First-principles data

LAK on r²SCAN geometries predicts that a Ga atom (bonded to 4 O at 1.83 to 1.90 Å) (the 2nd highest in coupling of 4 such) in amorphous InGaZnO4 of low density (5.53 g/cm³) (defect-free, quenched sample 2) (remark: such values missed their lab check; a learned potential made the glass) has a quadrupole coupling C_Q of ⁷¹Ga of 19.9 MHz.

LAK on r²SCAN geometries gives a Ga atom (bonded to 5 O at 1.85 to 2.24 Å) in amorphous In-Ga-Zn oxide (In:Ga:Zn = 1:3:2) (defect-free, quenched sample 2) (remark: such values missed their lab check; a learned potential made the glass) a quadrupole coupling C_Q of ⁷¹Ga of -16.6 MHz.

LAK on r²SCAN geometries predicts that a Ga atom (neighbours O at 1.85, 1.86 and 1.87 Å; H at 1.63 Å; nearest metal In at 3.02 Å; 1.63 Å from the defect) at an O vacancy holding one H (charge +1; as H on metal; the missing O was bonded to 1 In, 1 Ga and 1 Zn; nearest metals Zn at 1.8 Å, Ga at 2.0 Å, In at 2.7 Å, Zn at 3.3 Å and Zn at 3.4 Å) in non-crystalline In–Ga–Zn oxide with [In]:[Ga]:[Zn] = 5:1:6 (remark: such values missed their lab check; a learned potential made the glass) has a quadrupole coupling C_Q of ⁷¹Ga of -13.4 MHz and a field-gradient asymmetry η of 0.64.

DFT-r2SCAN predicts that a Ga atom (bonded to 4 O at 1.80 to 1.85 Å) in non-crystalline In–Ga–Zn oxide with [In]:[Ga]:[Zn] = 4:2:3 (defect-free quenched configuration #3) (remark: such values missed their lab check; a learned potential made the glass) has a quadrupole coupling C_Q of ⁷¹Ga of -8.1 MHz and a field-gradient asymmetry η of 0.77.

HSE06 on r²SCAN geometries gives a Ga atom (bonded to 4 O; 3.46 Å from the defect) at interstitial H (charge +1; as a hydroxyl; nearest metals Zn at 2.4 Å, In at 2.4 Å, Zn at 2.6 Å, Ga at 2.7 Å and Zn at 2.9 Å) in amorphous In-Ga-Zn oxide (In:Ga:Zn = 2:2:1) (remark: such values missed their lab check; a learned potential made the glass) a quadrupole coupling C_Q of ⁷¹Ga of 20.7 MHz.

r²SCAN with semicore states gives a Ga atom (bonded to 6 O at 1.93 to 2.09 Å) in non-crystalline In–Ga–Zn oxide with [In]:[Ga]:[Zn] = 1:2:1 (defect-free quenched configuration #3) (remark: such values missed their lab check; a learned potential made the glass) a quadrupole coupling C_Q of ⁷¹Ga of 18.8 MHz.

DFT-r2SCAN gives a Ga atom (bonded to 5 O; 3.90 Å from the defect) at an O vacancy (charge 0; the missing O was bonded to 3 Ga; nearest metals Ga at 1.1 Å, Ga at 1.7 Å, Ga at 2.6 Å, Ga at 3.1 Å and Ga at 3.5 Å) in Ga2O3 in the amorphous state (remark: such values missed their lab check; a learned potential made the glass) a quadrupole coupling C_Q of ⁷¹Ga of 10.9 MHz and a field-gradient asymmetry η of 0.45.

HSE06 on r²SCAN geometries gives a Ga atom (bonded to 4 O; 2.63 Å from the defect) at an O vacancy holding one H (charge -1; as H on metal; the missing O was bonded to 3 In; nearest metals In at 1.7 Å, In at 1.9 Å, In at 2.4 Å, Ga at 3.4 Å and In at 3.4 Å) in non-crystalline In-Ga oxide of metal composition In:Ga = 1:1 (remark: such values missed their lab check; a learned potential made the glass; metals trap two of the electrons, and in HSE06 such forms are almost never as stable as charge +1) a quadrupole coupling C_Q of ⁷¹Ga of -17.1 MHz.

LAK on r²SCAN geometries predicts that a Ga atom (bonded to 4 O; 3.03 Å from the defect) at an O vacancy (charge +2; the missing O was bonded to 2 In and 1 Ga; nearest metals Ga at 2.1 Å, In at 2.4 Å, In at 2.7 Å, Ga at 3.0 Å and Ga at 3.4 Å) in amorphous In-Ga oxide (In:Ga = 1:2) (remark: such values missed their lab check; a learned potential made the glass) has a quadrupole coupling C_Q of ⁷¹Ga of 10.4 MHz.

HSE06 on r²SCAN geometries predicts that a Ga atom (bonded to 4 O; to 5 O without the defect; 1.84 Å from the defect) at an O vacancy (charge +2; the missing O was bonded to 1 Ga and 2 Zn; nearest metals Ga at 1.8 Å, Zn at 2.6 Å, Zn at 3.0 Å, Zn at 3.3 Å and Zn at 3.5 Å) in non-crystalline In–Ga–Zn oxide with [In]:[Ga]:[Zn] = 1:3:6 (remark: such values missed their lab check; a learned potential made the glass; includes a lasting rearrangement of the glass) has a quadrupole coupling C_Q of ⁷¹Ga of -13.0 MHz.

LAK on r²SCAN geometries predicts that a Ga atom (neighbours O at 1.90, 1.90, 1.97 and 2.09 Å; H at 1.56 Å; nearest metal Ga at 2.92 Å; 1.56 Å from the defect) at interstitial H (charge -1; as H on metal; nearest metals Ga at 1.6 Å, Ga at 2.5 Å, Ga at 2.8 Å, Ga at 3.0 Å and Ga at 3.3 Å) in non-crystalline Ga-Zn oxide of metal composition Ga:Zn = 5:1 (remark: such values missed their lab check; a learned potential made the glass; usually not the lowest form at this charge) has a quadrupole coupling C_Q of ⁷¹Ga of -27.1 MHz and a field-gradient asymmetry η of 0.66.

HSE06 on r²SCAN geometries gives a Ga atom (bonded to 4 O; 3.75 Å from the defect) at an O vacancy holding one H (charge -1; as H on metal; the missing O was bonded to 2 Ga and 1 Zn; nearest metals In at 1.8 Å, Zn at 2.1 Å, Ga at 2.7 Å, In at 3.0 Å and Ga at 3.1 Å) in amorphous In-Ga-Zn oxide (In:Ga:Zn = 1:1:2) (remark: such values missed their lab check; a learned potential made the glass; it may ionize in a larger cell; metals trap two of the electrons, and in HSE06 such forms are almost never as stable as charge +1; the sign means little, as η is near 1) a quadrupole coupling C_Q of ⁷¹Ga of 17.2 MHz.